Calculated properties

crystal & symmetry & method & result \\
\hline
CuAg$_2$F$_6$ & P2$_1$/c & r²SCAN & theoretical E$_g$ 0.0 eV \\
C$_{14}$H$_{16}$CuF$_6$N$_8$O$_6$S$_2$ & P-1 & r2SCAN+rVV10 & average Cu Bader charge 1.20 e; average C Bader charge 0.52 e; average O Bader charge -1.40 e; average N Bader charge -0.82 e; average H Bader charge 0.22 e; average S Bader charge 3.50 e \\
ZrSc$_2$Cs$_2$Se$_6$ & C2/m & r2SCAN+rVV10 shifted to the HSE06 gap & long-wavelength index of refraction 2.48; high-frequency relative permittivity 6.15; RI at 589 nm 2.80; Δn(λ → ∞) 0.232; Δn at 589 nm 0.442; direct absorption edge (α = 1 μm⁻¹) 2.56 eV \\
C$_{14}$H$_{14}$F$_2$N$_2$NiO$_{10}$S$_2$ & P-1 & r2SCAN+rVV10 & enthalpy of formation -0.6 eV atom⁻¹ \\